Calculated properties

With AM05, we obtain for NaLiTe (space group F-43m) a bulk elastic modulus of 23 GPa.
With MS-PBEl, we obtain for trigonal HfZr2Se3Te3 (space group P3m1) (remark: doubtful: it includes the strain energy of another functional's geometry) an E_form of -1.12 eV per atom.
With PET-OMAD-S+D3(BJ) (machine-learned potential), we obtain for SrCa2NP (space group P4/mmm) an E_form of -1.12 eV per atom.
With HSEsol, we obtain for rhombohedral Cd2Hg2ZnSe5 (space group R3m) a calculated E_g of 0.55 eV.
With GGA-PBEsol, we obtain for SrMgTiPt2 (space group I-4m2) a single-crystal elastic constant C33 of 149.3 GPa, a single-crystal elastic constant C44 of 26.70 GPa, a VRH Poisson's ratio of 0.364, a longitudinal sound speed in the polycrystalline material of 3.889 km s⁻¹, a polycrystalline transverse sound velocity of 1.799 km s⁻¹ and a θ_D from the mean sound velocity of 219.8 K.
With rMGGAC, we obtain for SrHOBr (space group P63mc) a m_e* of 0.40 m₀.
With GGA-PBEsol, we obtain for orthorhombic LaLuCo2Si2 (space group Imma) (-1.2% [100] uniaxial strain) (remark: without LO-TO splitting) a highest optical phonon frequency at Γ of 395 cm^-1.
Calculations on CuGeBiTe (space group R3m) with SevenNet-0 (machine-learned potential) yield a frequency of the lowest Γ-point optical mode (negative values denote imaginary frequencies) of 34.21 cm^-1.
With PET-OMat-S (machine-learned potential), we obtain for monoclinic Nb10CoRh (space group C2/m) a frequency of the lowest Γ-point optical mode (negative values denote imaginary frequencies) of 50.91 cm^-1.
With r2SCAN meta-GGA, we obtain for orthorhombic RuSi (space group Pnma) a bulk resistivity at room temperature of 35.9 μΩ-cm.
With r2SCAN meta-GGA, we obtain for AcLuO2Se (space group C2/m) a V/N of 19.6 Å³ per atom.
With HSE06 hybrid DFT, we obtain for tetragonal Ta2Co (space group I4/mcm) an electronic density of states near the Fermi level (within about 0.4 eV) of 0.651 states/eV per atom.